Computed values

GaAl5SbAs5 in No. 156, biaxially strained by -1.5% in the (0001) plane; GGA-PBEsol; lowest zone-center optical phonon frequency (negative if imaginary) 36.18 1/cm
HfSnS2Te2 in No. 156; r2SCAN+D3(BJ); density of electronic states g(E) within roughly 0.2 eV on either side of the Fermi level 0.182 states/eV per atom
bcc SF6 in No. 229, at 2 gigapascals; MACE-MPA-0+D3(BJ) (machine-learned potential); lowest zone-center optical phonon frequency (negative if imaginary) -57.90 1/cm
Sn3Pb5O12 in P1, +1% biaxial strain in the (001) plane; r²SCAN; lowest zone-center optical phonon frequency (negative if imaginary) 42.81 1/cm
Be2Mg2STe3 in No. 25; HISS; bulk elastic modulus 55 GPa
Zr2MoC in P-6m2; GGA-PBEsol; formation energy -0.25 eV atom⁻¹
CaZnSi in P63/mmc; vdW-DF3-opt1; V/N 20.3 Å³ per atom
CaZrP2 in No. 166; GAM; V/N 21.0 Å³ per atom
ScInN2 in No. 141, at 2.5 gigapascals; GGA-PBEsol; V/N 11.8 Å³ per atom
Ca2FeO3 in No. 71; LDA; density of electronic states g(E) within roughly 0.2 eV on either side of the Fermi level 0.494 states/eV per atom; DOS spin polarization near E_F -70.62 %
delafossite CuInO2 in No. 166, +1.5% uniaxial deformation along [11-20], cell otherwise fixed; GGA-PBEsol; strain energy 1.657 meV per atom; tension-positive uniaxial stress 2.560 GPa
YIn2S3 in No. 164; GGA-PBEsol; c33 90.36 GPa; c44 22.04 GPa; Poisson's ratio (Voigt–Reuss–Hill average) 0.302; longitudinal sound speed in the polycrystalline material 4.047 km/s; v_t (polycrystal) 2.157 km/s; Debye characteristic temperature from elastic data 250.1 K
KInS2 in No. 166; PET-OMAD-S (machine-learned potential); lowest zone-center optical phonon frequency (negative if imaginary) 97.51 1/cm; orientation-averaged phonon thermal conductivity at 300 K 2.491 W m⁻¹ K⁻¹; lattice thermal conductivity κ_⊥ (normal to c) at 300 K 2.726 W m⁻¹ K⁻¹; lattice thermal conductivity in the c direction at 300 K 2.021 W m⁻¹ K⁻¹; directionally averaged lattice thermal conductivity at 300 K without isotope scattering 2.498 W m⁻¹ K⁻¹
BaZnIn3 in No. 107; HISS (remark: without LO-TO splitting); highest phonon wavenumber at q = 0 (without LO–TO splitting) 176 1/cm
FeIr2Mg3 in No. 123; MACE-MPA-0 (machine-learned potential) (remark: not the ground state); VRH shear modulus G 36.48 GPa; VRH-averaged elastic modulus E 98.81 GPa; c11 118.4 GPa; c12 112.9 GPa; c13 91.72 GPa; c33 201.4 GPa
LaPtIrP2 in I-4m2; WC; density of electronic states g(E) within roughly 0.2 eV on either side of the Fermi level 0.666 states/eV per atom